DFT results

Within LAK + Landauer transport, S at the Σ5 (310)[001] symmetric tilt boundary in body-centred cubic Mo (at interstitial sites, 6.37 atoms nm⁻² of solute) (remark: the same calculation in r2SCAN missed its lab check on pure metals' clean boundaries; the solute changed the boundary's structure; may not be converged) is found to have a specific resistance added to the clean boundary's of 0.804 fΩ m², a specific resistance of 1.51 fΩ m², a mean electron reflection probability of 64.1 % and a Landauer conductance per area of 0.4253 ×10¹⁵ S/m².

Within PBEsol + Landauer transport, an O atom in an interstitial site of the asymmetric 22° (10 -9 -1 7)/(5 -11 6 7) GB in hcp Ru (MLIP stability rank 26/136 (rank 1 most stable), solute coverage 0.84 atoms/nm²) (remark: the same calculation in r2SCAN missed its lab check on pure metals' clean boundaries; the solute changed the boundary's structure) is found to have a specific resistance added to the clean boundary's of -0.016 fΩ m², a specific resistance of 0.652 fΩ m², a mean electron reflection probability (incident from the (10 -9 -1 7) grain) of 50.2 %, a mean electron reflection probability (incident from the (5 -11 6 7) grain) of 51.3 % and a Landauer conductance per area of 0.7785 ×10¹⁵ S/m².